Calculated properties

1. initially bare 4H-SiC(11-20) after adsorption of 3.7 HCl per nm², 1.07 nm² cell: r2SCAN+rVV10 (remark: from a provisional projection) baseline mean ICOHP per surviving C–Si back bond, prior to modification, surface C that goes on to bond 1 added H -8.53 eV, avg. ICOHP (C–Si back bonds, intact), after modification, surface C bound to 1 added H -7.32 eV
2. Cl adsorbed on clean Si(111)-2×2 (adatom and rest-atom structure), 10.4 atoms/nm², 1.53 nm² cell: r2SCAN+rVV10 (remark: a rebuilt layer, which a real surface needn't reach; from a provisional projection) mean ICOHP of the intact Si–Si back bonds before modification, for surface Si bonded to 1 Cl of the added atoms -5.14 eV, avg. ICOHP (Si–Si back bonds, intact), after modification, surface Si bound to 1 added Cl -5.51 eV